{"compound": "In4GaAsSb4", "space_group": "Imm2", "system": "-2.4% biaxial strain in the (001) plane", "method": "r2SCAN", "cell volume per atom [Å³ per atom]": 31.7}